First-principles data

## MgTe [Fm-3m], at 2 GPa
GGA-PBEsol results
average electronic part of the relative permittivity: 9.098
orientation-averaged phonon thermal conductivity at room temperature: 7.885 W m⁻¹ K⁻¹
lattice thermal conductivity (κ<sub>xx</sub> + κ<sub>yy</sub> + κ<sub>zz</sub>)/3 at room temperature with one isotope per element: 8.107 W m⁻¹ K⁻¹
direction-averaged n(0): 3.016
birefringence (n<sub>e</sub> − n<sub>o</sub>): 0.000

## GaB<sub>4</sub>As<sub>2</sub>P<sub>2</sub>Sb [P1]
r²SCAN results
average electronic part of the relative permittivity: 10.43
direction-averaged n(0): 3.230